Relaxed structures from a DFT study of interstitial H near the interface of HfO2/SiO2 on Si(001) (model 2)

They can include metastable forms and reference structures, such as a clean host or a free molecule. Learned potentials proposed many of the starting structures, and made any amorphous part.

A periodic cell (H5Hf33O130Si122, charge -1), relaxed in r2SCAN:
290
Lattice="10.8885 0 0 0 10.8885 0 -0.2638 -0.329 39.0348" pbc="T T T"
O 7.955 7.992 0.196
O 2.756 8.088 0.246
O 2.671 2.586 0.331
Si 9.029 9.184 0.535
Si 7.363 1.631 0.603
Si 1.665 6.911 0.563
Si 1.576 1.437 0.71
Si 8.976 3.449 0.69
Si 6.834 6.895 0.671
Si 3.859 9.209 0.724
Si 3.763 3.722 0.75
Si 10.787 8.035 1.711
Si 5.472 2.533 1.825
Si 10.776 2.549 1.935
Si 8.03 5.246 1.886
Si 2.636 5.325 2.03
Si 2.677 10.745 2.02
Si 8.103 10.772 2.02
Si 5.375 8.054 2.078
Si 9.468 6.65 3.177
Si 1.224 9.352 3.242
Si 4.099 1.222 3.291
Si 6.698 3.926 3.301
Si 1.219 3.961 3.313
Si 9.524 1.165 3.369
Si 4.025 6.642 3.384
Si 6.709 9.456 3.387
Si 2.668 2.592 4.614
Si 8.101 2.567 4.645
Si 2.607 8.022 4.645
Si 8.121 8.017 4.611
Si 5.37 5.264 4.709
Si 10.771 5.328 4.656
Si 10.847 10.692 4.708
Si 5.353 10.773 4.748
Si 1.331 1.209 6.002
Si 9.435 3.943 6.021
Si 1.267 6.663 6.021
Si 6.753 6.659 6.003
Si 3.966 9.376 6.036
Si 9.453 9.354 6.043
Si 6.746 1.24 6.053
Si 3.991 3.927 6.053
Si 10.832 2.57 7.348
Si 5.383 2.589 7.411
Si 2.629 5.309 7.39
Si 8.085 5.303 7.388
Si 5.359 8.005 7.362
Si 10.813 8.004 7.405
Si 2.64 10.744 7.409
Si 8.088 10.737 7.391
Si 4.023 1.209 8.744
Si 9.463 1.223 8.73
Si 1.277 3.935 8.739
Si 6.719 9.359 8.735
Si 6.736 3.963 8.779
Si 9.443 6.649 8.757
Si 3.998 6.665 8.761
Si 1.273 9.376 8.767
Si 2.667 2.586 10.078
Si 8.142 2.611 10.116
Si 5.359 5.314 10.136
Si 10.788 5.279 10.107
Si 2.644 8.033 10.144
Si 8.079 8.006 10.113
Si 5.368 10.721 10.09
Si 10.763 10.713 10.103
Si 1.271 1.208 11.364
Si 6.768 1.199 11.388
Si 4.018 3.925 11.482
Si 1.234 6.648 11.459
Si 6.732 6.665 11.507
Si 4.025 9.4 11.508
Si 9.403 9.361 11.511
Si 9.476 3.967 11.559
Si 2.592 -0.09 12.766
Si 0.024 2.542 12.807
Si 5.447 2.522 12.765
Si 2.608 5.298 12.793
Si 8.039 10.768 12.843
Si 8.056 5.32 12.934
Si 10.746 7.969 12.867
Si 5.42 8.061 12.883
Si 9.495 1.212 14.121
Si 3.972 1.279 14.098
Si 3.999 6.653 14.113
Si 1.267 9.387 14.103
Si 6.729 3.838 14.248
Si 1.373 3.874 14.231
Si 6.668 9.512 14.33
Si 9.35 6.718 14.375
Si 4.96 4.923 15.33
Si 3.39 3.143 15.44
Si 10.549 4.955 15.393
Si 2.8 8.196 15.397
Si 10.655 10.568 15.445
Si 8.38 2.684 15.556
Si 4.877 10.572 15.557
Si 8.28 8.494 15.713
O 9.428 3.886 15.914
O 3.873 9.323 15.914
O 9.535 9.5 16.017
H 0.42 0.319 16.619
H 5.266 5.271 16.746
O 0.485 5.351 16.714
O 2.062 7.512 16.671
O 8.05 1.908 16.946
O 5.052 0.441 16.994
O 3.792 2.741 17.005
O 7.552 8.353 17.183
Si 1.188 6.494 17.564
Si 4.647 1.717 17.933
O -0.01 7.328 18.241
O 7.546 -0.154 18.508
Si 7.609 1.483 18.46
O 6.088 2.105 18.606
O 2.154 5.655 18.558
Si 7.571 9.12 18.632
O 3.874 7.476 19.099
O 3.591 1.529 19.17
O 8.908 8.652 19.409
O 4.181 10.012 19.385
O 6.316 8.538 19.505
O 8.654 2.056 19.552
Si 10.328 7.901 19.648
Si 3.08 6.217 19.751
Si 4.741 8.588 19.895
Si 3.625 0.351 20.255
O 4.203 5.211 20.279
O 0.584 8.771 20.309
O 10.465 3.851 20.571
O 9.927 6.604 20.599
Si 9.651 2.447 20.826
O 2.208 -0.089 20.943
O 6.799 5.762 20.864
O 2.022 6.583 20.947
O 10.725 1.19 21.013
Si 5.39 5.156 21.387
O 4.233 8.454 21.441
O 4.577 0.685 21.503
O 6.973 10.421 21.672
O 5.479 3.604 21.786
Hf 8.263 6.683 21.799
Hf 1.948 8.537 21.778
Si 1.007 0.572 21.939
Hf 0.271 5.269 21.87
O 8.76 2.508 22.185
O 9.13 8.626 22.21
Si 5.714 0.191 22.497
O 6.856 7.977 22.713
Si 7.751 9.371 22.654
O 0.665 10.042 22.698
O 5.04 5.899 22.82
O 1.677 1.596 22.942
O 9.256 5.449 22.898
O 0.035 3.691 23.044
O 0.577 7.388 23.009
O 2.047 5.056 23.169
O 6.179 1.459 23.397
O 2.928 8.235 23.573
Hf 5.449 3.375 23.711
Hf 4.937 7.751 23.709
O 5.432 10 23.706
Hf 9.153 3.37 23.942
O 8.245 10.156 23.977
Hf 1.648 3.215 24.147
Hf 10.345 8.904 24.086
O 3.669 2.743 24.334
O 7.227 4.03 24.266
Hf 1.96 6.6 24.52
O 8.947 7.783 25.024
Hf 6.744 0.36 25.21
O -0.087 2.449 25.232
O 3.821 6.581 25.224
O 8.297 1.88 25.256
O 0.616 5.272 25.358
O 6.16 7.536 25.377
O 0.102 10.3 25.429
O 0.655 7.868 25.66
O 5.221 4.349 25.873
O 9.107 4.507 25.929
O 5.828 1.978 25.96
O 2.091 3.44 26.159
Hf 9.945 6.383 26.159
Hf 9.823 0.862 26.287
Hf 7.19 3.615 26.386
Hf 3.913 2.684 26.463
O 5.728 10.053 26.469
O 8.231 10.479 26.515
Hf 7.381 8.57 26.663
Hf 5.154 6.251 26.812
Hf 0.249 3.754 27.045
O 3.319 0.893 27.183
Hf 1.226 9.461 27.181
O 3.084 8.701 27.303
O 6.884 5.234 27.527
O 8.924 7.562 27.548
O 9.729 2.37 27.68
O 0.059 0.079 27.88
O -0.159 5.585 27.889
O 6.124 7.735 27.969
O 7.191 2.746 28.249
O 3.751 6.062 28.216
Hf 4.534 10.012 28.195
O 3.879 3.343 28.375
O 1.134 2.691 28.507
O 0.72 8.085 28.523
O 6.456 10.027 29.099
Hf 2.823 1.669 29.158
Hf 2.7 7.545 29.216
O 2.365 10.274 29.165
O 4.645 0.796 29.38
Hf 10.472 1.382 29.424
Hf 9.865 7.165 29.352
O 8.62 0.668 29.534
Hf 6.624 1.222 29.541
Hf 7.147 4.447 29.521
O 8.848 5.446 29.74
O 4.35 8.537 29.701
O 5.819 5.848 29.966
Hf 4.093 4.598 30.064
Hf 6.259 8.028 30.216
O 8.441 8.34 30.225
O 5.701 3.081 30.276
O 1.379 1.224 30.509
O 2.636 5.891 30.48
O 2.885 3.082 30.845
O 10.5 10.377 30.753
O 10.43 2.846 31.02
O -0.186 6.451 31.018
O 1.855 8.195 31.019
Hf 1.62 10.163 31.157
Hf 8.524 10.306 31.238
O 7.837 3.848 31.396
O 7.175 1.155 31.454
Hf 9.68 4.725 31.558
O 6.697 9.497 31.709
Hf 1.317 2.679 32.015
O 3.361 10.45 32.026
O 5.707 7.404 32.131
O 4.816 4.455 32.159
Hf 1.549 6.533 32.207
Hf 6.208 2.786 32.336
O 0.809 4.569 32.471
O 1.084 0.691 32.911
O 4.949 1.397 33.016
Si 6.184 8.656 33.032
O 8.917 10.368 33.215
Si 4.214 0.007 33.315
O 9.051 5.423 33.278
O 3.192 6.312 33.285
Si 4.336 5.228 33.527
O 0.61 7.659 33.559
O 5.123 9.629 33.794
O 7.434 8.422 34.072
O 6.674 3.363 34.18
Si 1.654 0.882 34.411
O 1.552 2.581 34.379
H 3.772 4.141 34.359
O 5.638 5.777 34.36
O 3.138 0.31 34.547
Si 8.558 9.524 34.542
Si 9.284 5.19 34.837
O 10.179 3.822 35.018
Si 0.073 7.679 35.06
Si 6.468 4.62 35.15
O 9.913 8.906 35.221
Si 0.795 3.555 35.514
O 10.122 6.373 35.514
O 0.753 0.37 35.646
O 7.915 5.103 35.681
O 1.629 4.893 35.758
O 7.891 10.37 35.792
O 1.374 7.571 36.079
O 5.574 4.33 36.48
Si 1.938 6.18 36.706
O 0.729 2.657 36.864
O 3.557 6.18 36.902
Si 0.226 1.118 36.984
O 9.513 1.075 37.087
Si 8.341 -0.036 37.255
Si 4.709 5.201 37.508
O 7.117 0.663 38.096
O 1.165 5.906 38.13
O 8.986 9.642 38.155
O 0.843 0.452 38.322
H 9.095 3.515 38.344
O 3.969 4.099 38.419
O 5.726 6.094 38.404
H 4.233 9.475 38.557

A periodic cell (H5Hf33O130Si122, charge -1), relaxed in r2SCAN:
290
Lattice="10.8885 0 0 0 10.8885 0 -0.2638 -0.329 39.0348" pbc="T T T"
O 7.935 7.987 0.189
O 2.731 8.053 0.256
O 2.648 2.588 0.352
Si 9.015 9.172 0.538
Si 7.361 1.623 0.602
Si 1.635 6.881 0.573
Si 6.811 6.887 0.647
Si 1.546 1.433 0.678
Si 8.963 3.441 0.693
Si 3.827 9.187 0.716
Si 3.733 3.712 0.802
Si 10.763 8.015 1.718
Si 5.457 2.509 1.83
Si 10.755 2.532 1.933
Si 8.003 5.237 1.875
Si 2.642 10.734 1.997
Si 8.082 10.756 2.021
Si 2.599 5.311 2.064
Si 5.351 8.037 2.066
Si 9.44 6.633 3.177
Si 1.205 9.34 3.238
Si 4.071 1.197 3.283
Si 1.185 3.937 3.328
Si 6.68 3.912 3.297
Si 9.504 1.15 3.369
Si 4.006 6.632 3.389
Si 6.685 9.436 3.381
Si 2.647 2.571 4.614
Si 8.082 2.554 4.644
Si 2.587 8.013 4.646
Si 8.097 8.002 4.61
Si 5.351 5.249 4.708
Si 10.74 5.311 4.662
Si 10.827 10.677 4.706
Si 5.327 10.753 4.743
Si 1.312 1.19 6.004
Si 6.724 1.223 6.046
Si 3.972 3.91 6.05
Si 9.41 3.926 6.027
Si 1.246 6.648 6.017
Si 6.732 6.642 6.003
Si 9.432 9.338 6.04
Si 3.945 9.361 6.039
Si 10.813 2.554 7.349
Si 5.364 2.572 7.408
Si 2.609 5.294 7.386
Si 8.063 5.288 7.392
Si 5.339 7.989 7.363
Si 10.794 7.989 7.403
Si 2.621 10.729 7.411
Si 8.068 10.723 7.386
Si 4.005 1.194 8.743
Si 9.443 1.206 8.728
Si 1.26 3.92 8.737
Si 6.701 9.344 8.732
Si 6.716 3.946 8.779
Si 3.979 6.648 8.76
Si 9.426 6.634 8.755
Si 1.255 9.36 8.768
Si 2.65 2.571 10.076
Si 8.125 2.595 10.115
Si 5.341 5.298 10.135
Si 10.772 5.264 10.105
Si 2.627 8.017 10.143
Si 8.063 7.992 10.11
Si 5.352 10.707 10.088
Si 10.746 10.698 10.103
Si 1.255 1.194 11.363
Si 6.752 1.183 11.387
Si 4.002 3.908 11.482
Si 1.218 6.631 11.457
Si 6.719 6.649 11.503
Si 9.387 9.346 11.51
Si 4.01 9.385 11.506
Si 9.461 3.951 11.558
Si 2.578 -0.104 12.764
Si 0.01 2.529 12.808
Si 5.432 2.507 12.764
Si 2.592 5.282 12.792
Si 8.025 10.753 12.842
Si 8.041 5.304 12.932
Si 5.409 8.047 12.877
Si 10.731 7.954 12.864
Si 9.481 1.197 14.121
Si 3.959 1.264 14.099
Si 3.99 6.637 14.104
Si 1.253 9.372 14.099
Si 6.715 3.823 14.248
Si 1.359 3.86 14.234
Si 6.656 9.495 14.329
Si 9.338 6.702 14.372
Si 4.946 4.909 15.328
Si 3.378 3.128 15.44
Si 10.536 4.94 15.394
Si 2.793 8.181 15.382
Si 10.643 10.552 15.444
Si 8.367 2.67 15.555
Si 4.866 10.556 15.555
Si 8.271 8.477 15.708
O 9.414 3.872 15.914
O 3.861 9.307 15.913
O 9.524 9.484 16.02
H 0.407 0.302 16.619
O 0.459 5.336 16.727
H 5.25 5.259 16.745
O 2.062 7.486 16.655
O 5.042 0.417 17
O 8.043 1.9 16.952
O 3.785 2.723 17.007
O 7.548 8.335 17.186
Si 1.187 6.478 17.553
Si 4.638 1.698 17.93
O 0.008 7.332 18.24
Si 7.601 1.469 18.461
O 2.159 5.642 18.547
O 7.548 10.721 18.509
O 6.078 2.084 18.61
Si 7.575 9.108 18.627
O 3.885 7.468 19.092
O 3.582 1.508 19.17
O 8.909 8.639 19.412
O 4.189 9.994 19.426
O 6.33 8.532 19.519
O 8.644 2.036 19.563
Si 10.338 7.903 19.638
Si 3.083 6.21 19.735
Si 4.756 8.565 19.903
Si 3.634 0.348 20.272
O 4.205 5.202 20.271
O 0.578 8.785 20.31
O 10.453 3.825 20.584
O 9.941 6.608 20.596
Si 9.642 2.416 20.834
O 6.806 5.797 20.823
O 2.024 6.583 20.929
O 2.219 -0.103 20.967
O 10.729 1.17 21.016
Si 5.425 5.131 21.335
O 4.577 0.709 21.516
O 4.255 8.391 21.451
O 5.552 3.58 21.721
O 6.978 10.48 21.728
Hf 8.27 6.708 21.776
Hf 1.947 8.523 21.76
Si 1.012 0.565 21.949
Hf 0.253 5.248 21.865
O 8.762 2.464 22.202
O 9.119 8.658 22.233
Si 5.696 0.234 22.543
O 6.836 7.983 22.674
Si 7.725 9.381 22.677
O 0.67 10.037 22.715
O 5.081 5.794 22.829
O 9.228 5.45 22.877
O 1.67 1.599 22.951
O 0.575 7.38 22.987
O 0.01 3.696 23.07
O 2.041 5.04 23.137
O 6.102 1.5 23.478
O 2.924 8.221 23.557
Hf 5.414 3.514 23.667
Hf 4.929 7.737 23.663
O 5.397 9.998 23.705
Hf 9.133 3.33 23.961
Hf 10.381 8.896 24.084
O 8.169 10.097 24.059
Hf 1.633 3.217 24.158
O 3.682 2.784 24.334
O 7.216 3.991 24.293
Hf 1.961 6.585 24.497
O 8.951 7.744 24.974
O -0.11 2.422 25.241
O 3.821 6.551 25.191
Hf 6.709 0.379 25.251
O 8.283 1.86 25.293
O 0.648 5.224 25.336
O 6.156 7.501 25.302
O 0.1 10.281 25.467
O 0.657 7.84 25.619
O 5.222 4.343 25.862
O 9.102 4.487 25.935
Hf 9.974 6.346 26.114
O 5.839 1.935 26.151
O 2.065 3.378 26.171
Hf 9.817 0.846 26.335
Hf 7.178 3.591 26.43
Hf 3.911 2.672 26.457
Hf 7.484 8.539 26.485
O 5.734 10.01 26.459
O 8.234 10.466 26.553
Hf 5.166 6.247 26.779
Hf 0.24 3.72 27.057
O 3.276 0.886 27.172
Hf 1.26 9.515 27.217
O 3.111 8.724 27.294
O 8.942 7.506 27.47
O 6.84 5.21 27.554
O 9.731 2.353 27.712
O 0.057 0.084 27.934
O -0.133 5.578 27.859
O 6.248 7.736 27.864
O 3.805 6.105 28.229
Hf 4.52 10.064 28.165
O 7.239 2.775 28.326
O 3.861 3.382 28.35
O 1.121 2.708 28.55
O 0.754 8.085 28.496
O 6.446 10.054 29.123
Hf 2.824 1.717 29.179
Hf 2.722 7.613 29.245
O 2.394 10.272 29.173
O 4.658 0.861 29.31
Hf 9.928 7.122 29.285
Hf 10.486 1.397 29.51
O 8.618 0.697 29.623
Hf 6.62 1.24 29.587
Hf 7.157 4.455 29.576
O 8.877 5.414 29.738
O 4.431 8.537 29.657
Hf 6.382 8.053 29.922
Hf 4.079 4.64 30.032
O 5.885 5.959 30.001
O 8.544 8.406 30.012
O 5.662 3.121 30.308
O 1.423 1.243 30.544
O 2.658 5.96 30.483
O 2.91 3.156 30.838
O 10.534 10.453 30.872
O 10.66 6.525 31.027
O 1.857 8.256 31.035
O 10.416 2.838 31.085
Hf 8.563 10.267 31.237
Hf 1.738 10.24 31.285
O 7.819 3.81 31.423
O 7.025 1.064 31.52
Hf 9.67 4.753 31.601
O 6.871 9.093 31.667
O 3.629 10.329 31.841
Hf 1.326 2.723 32.086
O 4.879 4.643 32.165
Hf 1.515 6.58 32.224
Hf 6.108 2.778 32.372
O 0.767 4.661 32.406
O 5.542 7.271 32.522
O 1.508 0.79 32.955
O 4.774 1.448 33.059
Si 4.722 5.964 33.119
Si 6.326 8.578 33.111
Si 4.283 -0.093 33.249
O 8.833 10.354 33.224
O 8.968 5.487 33.28
O 3.186 6.348 33.269
O 0.589 7.655 33.598
O 5.445 9.755 33.724
O 7.558 8.301 34.136
O 1.219 2.761 34.191
O 6.594 3.372 34.191
O 3.173 -0.287 34.417
O 5.453 5.741 34.527
Si 2.056 0.927 34.574
Si 8.582 9.524 34.585
Si 9.148 5.305 34.867
O 9.993 3.946 35.131
Si 0.057 7.73 35.103
Si 6.348 4.582 35.207
O 9.985 9.029 35.243
H 2.965 1.835 35.313
Si 0.647 3.615 35.448
O 9.973 6.509 35.527
O 0.885 0.381 35.599
O 1.526 4.94 35.714
O 7.76 5.199 35.681
O 7.844 10.319 35.816
O 1.331 7.574 36.131
O 5.487 4.234 36.534
Si 1.886 6.16 36.714
O 0.671 2.69 36.787
Si 0.271 1.121 36.888
O 3.505 6.146 36.912
O 9.549 1.016 36.981
Si 8.366 -0.049 37.248
Si 4.658 5.184 37.533
O 7.156 0.675 38.092
O 1.125 5.873 38.146
O 8.996 9.636 38.17
O 0.839 0.488 38.278
H 9.083 3.482 38.34
O 5.716 6.095 38.366
O 3.932 4.136 38.503
H 4.198 9.442 38.542

A periodic cell (H5Hf33O130Si122, charge -1), relaxed in r2SCAN:
290
Lattice="10.8885 0 0 0 10.8885 0 -0.2638 -0.329 39.0348" pbc="T T T"
O 7.95 8.002 0.214
O 2.667 2.601 0.31
O 2.748 8.116 0.266
Si 9.019 9.2 0.537
Si 7.335 1.639 0.604
Si 1.659 6.932 0.561
Si 1.551 1.467 0.679
Si 8.954 3.457 0.68
Si 3.745 3.746 0.737
Si 6.821 6.907 0.665
Si 3.851 9.238 0.731
Si 10.777 8.05 1.709
Si 5.45 2.552 1.821
Si 10.761 2.571 1.927
Si 8.012 5.254 1.881
Si 2.617 5.337 2.028
Si 2.652 10.777 2.005
Si 8.092 10.788 2.021
Si 5.362 8.067 2.074
Si 9.453 6.663 3.17
Si 1.214 9.372 3.234
Si 4.078 1.24 3.285
Si 6.682 3.938 3.298
Si 1.2 3.977 3.312
Si 9.515 1.184 3.364
Si 4.011 6.654 3.379
Si 6.698 9.467 3.384
Si 2.651 2.608 4.611
Si 8.087 2.58 4.64
Si 2.594 8.037 4.638
Si 8.109 8.028 4.608
Si 5.355 5.277 4.706
Si 10.754 5.344 4.655
Si 10.834 10.707 4.703
Si 5.336 10.787 4.739
Si 1.318 1.221 6
Si 6.732 1.251 6.047
Si 9.42 3.955 6.018
Si 1.254 6.678 6.016
Si 6.74 6.67 6
Si 3.954 9.389 6.03
Si 9.441 9.366 6.038
Si 3.977 3.94 6.05
Si 10.818 2.582 7.345
Si 5.369 2.599 7.407
Si 2.615 5.322 7.386
Si 8.071 5.314 7.386
Si 5.346 8.017 7.358
Si 10.801 8.017 7.402
Si 8.074 10.748 7.386
Si 2.627 10.755 7.405
Si 4.011 1.218 8.74
Si 9.45 1.232 8.727
Si 1.264 3.945 8.736
Si 6.707 9.368 8.731
Si 6.724 3.972 8.776
Si 3.986 6.675 8.758
Si 9.433 6.659 8.753
Si 1.262 9.386 8.765
Si 2.654 2.594 10.074
Si 8.13 2.619 10.114
Si 5.347 5.322 10.132
Si 10.776 5.288 10.104
Si 2.633 8.042 10.142
Si 8.068 8.015 10.108
Si 5.356 10.73 10.088
Si 10.752 10.723 10.101
Si 1.261 1.216 11.363
Si 6.756 1.206 11.387
Si 4.007 3.93 11.479
Si 1.224 6.654 11.456
Si 6.724 6.671 11.502
Si 4.015 9.408 11.507
Si 9.393 9.368 11.507
Si 9.466 3.974 11.557
Si 2.582 -0.083 12.766
Si 0.014 2.549 12.807
Si 5.435 2.529 12.763
Si 2.596 5.301 12.79
Si 8.029 10.773 12.841
Si 8.044 5.325 12.932
Si 10.735 7.975 12.863
Si 5.412 8.066 12.877
Si 9.485 1.216 14.12
Si 3.964 1.284 14.101
Si 3.994 6.654 14.104
Si 1.256 9.391 14.101
Si 6.718 3.842 14.248
Si 1.364 3.878 14.233
Si 6.661 9.514 14.329
Si 9.342 6.721 14.371
Si 4.949 4.926 15.331
Si 3.381 3.144 15.446
Si 10.537 4.957 15.391
Si 2.796 8.197 15.382
Si 10.645 10.571 15.445
Si 8.369 2.687 15.554
Si 4.87 10.572 15.555
Si 8.275 8.494 15.708
O 9.417 3.888 15.917
O 3.865 9.324 15.912
O 9.525 9.504 16.024
H 0.409 0.321 16.621
H 5.255 5.279 16.748
O 0.46 5.355 16.724
O 2.072 7.502 16.661
O 5.043 0.429 17.003
O 8.042 1.914 16.952
O 3.782 2.735 17.015
O 7.553 8.346 17.188
Si 1.187 6.496 17.551
Si 4.637 1.708 17.934
O 0.006 7.352 18.234
Si 7.6 1.479 18.458
O 7.547 10.73 18.512
O 6.078 2.095 18.614
O 2.147 5.657 18.555
Si 7.576 9.117 18.629
O 3.889 7.465 19.108
O 3.585 1.508 19.177
O 8.909 8.648 19.419
O 4.188 9.991 19.432
O 6.332 8.535 19.523
O 8.644 2.046 19.561
Si 10.338 7.908 19.637
Si 3.075 6.211 19.744
Si 4.76 8.565 19.915
Si 3.631 0.345 20.275
O 4.186 5.191 20.279
O 0.582 8.779 20.32
O 10.462 3.823 20.588
O 9.941 6.605 20.586
Si 9.644 2.417 20.83
O 6.788 5.797 20.812
O 2.021 6.582 20.944
O 2.216 -0.106 20.969
O 10.722 1.163 21.012
Si 5.414 5.127 21.334
O 4.571 0.699 21.526
O 4.261 8.394 21.464
O 5.547 3.575 21.717
O 6.973 10.465 21.719
Hf 8.262 6.703 21.758
Hf 1.945 8.523 21.776
Si 1.002 0.557 21.947
Hf 0.252 5.255 21.864
O 8.766 2.469 22.2
O 9.12 8.637 22.229
Si 5.701 0.227 22.54
O 6.841 7.977 22.69
Si 7.733 9.376 22.672
O 0.664 10.03 22.717
O 5.079 5.788 22.832
O 1.657 1.598 22.945
O 9.217 5.452 22.865
O 0.572 7.377 23.004
O 0.007 3.712 23.078
O 2.041 5.04 23.152
O 6.113 1.496 23.47
O 2.93 8.214 23.572
Hf 5.41 3.499 23.661
Hf 4.933 7.722 23.677
O 5.419 9.999 23.718
Hf 9.13 3.336 23.957
O 8.212 10.117 24.027
Hf 10.358 8.888 24.094
Hf 1.632 3.208 24.152
O 3.68 2.761 24.325
O 7.208 3.991 24.289
Hf 1.954 6.579 24.511
O 8.94 7.757 25.03
Hf 6.716 0.357 25.24
O -0.113 2.419 25.228
O 3.822 6.529 25.193
O 8.278 1.857 25.282
O 6.152 7.493 25.334
O 0.645 5.229 25.368
O 0.109 10.271 25.452
O 0.65 7.834 25.646
O 5.211 4.314 25.872
O 9.101 4.49 25.936
O 5.84 1.907 26.147
O 2.065 3.353 26.166
Hf 9.968 6.352 26.161
Hf 9.819 0.831 26.301
Hf 3.906 2.626 26.446
Hf 7.174 3.581 26.414
O 5.734 9.992 26.462
O 8.231 10.448 26.535
Hf 7.451 8.528 26.557
Hf 5.15 6.224 26.786
Hf 0.239 3.712 27.054
O 3.274 0.83 27.16
Hf 1.256 9.473 27.224
O 3.107 8.652 27.3
O 6.849 5.212 27.538
O 8.93 7.513 27.537
O 9.724 2.337 27.687
O 0.045 0.062 27.903
O -0.14 5.559 27.89
O 6.174 7.727 27.912
O 3.787 6.033 28.236
Hf 4.522 9.994 28.161
O 7.238 2.769 28.304
O 3.849 3.307 28.342
O 1.112 2.679 28.541
O 0.739 8.053 28.523
O 6.449 10.01 29.116
O 2.342 10.216 29.139
Hf 2.799 1.637 29.156
Hf 2.706 7.534 29.248
O 4.631 0.785 29.333
Hf 9.907 7.109 29.351
Hf 6.593 1.229 29.546
Hf 10.446 1.366 29.46
O 8.581 0.677 29.565
Hf 7.166 4.449 29.552
O 8.885 5.4 29.747
O 4.376 8.515 29.694
Hf 4.079 4.568 30.016
O 5.87 5.919 29.992
Hf 6.315 8.011 30.005
O 8.451 8.309 30.148
O 5.67 3.101 30.267
O 1.378 1.176 30.513
O 2.682 5.891 30.509
O 10.444 10.345 30.736
O 2.91 3.064 30.825
O -0.179 6.456 31.05
O 10.4 2.779 31.066
O 1.871 8.161 31.055
Hf 1.568 10.126 31.204
Hf 8.473 10.259 31.211
O 7.827 3.811 31.403
O 7.047 1.077 31.47
Hf 9.708 4.692 31.596
O 6.685 9.252 31.673
Hf 1.32 2.633 32.034
O 3.362 10.421 31.971
O 4.925 4.618 32.141
Hf 6.154 2.792 32.343
Hf 1.58 6.489 32.276
O 0.856 4.546 32.37
O 5.515 7.311 32.422
O 1.015 0.511 32.886
O 4.793 1.478 32.962
Si 4.825 5.944 33.096
Si 6.161 8.673 33.101
O 8.8 10.344 33.181
Si 4.145 0.047 33.28
O 9.106 5.313 33.327
O 3.282 6.292 33.313
O 0.627 7.584 33.613
O 5.153 9.738 33.762
O 7.393 8.403 34.118
O 1.504 2.505 34.157
O 6.588 3.29 34.184
Si 1.584 0.844 34.373
O 5.764 5.768 34.394
O 3.069 0.243 34.509
Si 8.522 9.532 34.554
Si 9.432 5.065 34.9
O 10.48 3.85 35.007
Si 0.033 7.683 35.104
Si 6.513 4.546 35.177
O 9.909 8.955 35.162
O 9.998 6.436 35.543
Si 1.193 3.57 35.619
O 1.544 5.189 35.621
O 0.706 0.451 35.657
O 8.013 4.85 35.682
O 7.843 10.365 35.793
H 2.612 3.204 35.989
O 1.304 7.714 36.157
O 5.551 4.362 36.469
Si 1.933 6.301 36.698
O 3.56 6.267 36.913
Si 0.155 1.211 36.991
O 0.578 2.746 36.953
O 9.44 1.086 37.08
Si 8.298 -0.033 37.261
Si 4.692 5.251 37.496
O 7.065 0.65 38.105
O 1.181 5.945 38.123
O 8.952 9.64 38.145
O 0.768 0.483 38.317
H 9.07 3.527 38.336
O 3.97 4.168 38.44
O 5.744 6.127 38.373
H 4.229 9.496 38.563
